Calculated properties

When a Ga atom (bonded to 4 O; 3.51 Å from the defect) at an O vacancy (charge 0; the missing O was bonded to 2 In and 1 Zn; nearest metals In at 1.8 Å, In at 1.9 Å, Zn at 2.0 Å, Ga at 3.0 Å and Zn at 3.4 Å) in a-InGaZnO4 obtained at a quenching rate of 3 K ps⁻¹ is calculated with HSE06 on r2SCAN geometries (remark: such values missed their lab check; a learned potential made the glass), the quadrupole coupling C_Q of ⁷¹Ga is -25.0 MHz.